Simulation summary

Within DFT-r2SCAN, CaThF6 (space group P-6) is found to have a cell volume per atom of 14.8 Å3/atom.
K2TlTaS4 (space group I-42m) was studied in DFT-r2SCAN, where its cell volume per atom equals 29.1 Å3/atom.
Within DFT-r2SCAN, Na5Ag2Nb4O8 (space group P-3m1) is found to have a cell volume per atom of 12.2 Å3/atom.
Within DFT-r2SCAN, ZrPb8S (space group P3m1) is found to have a cell volume per atom of 28.8 Å3/atom.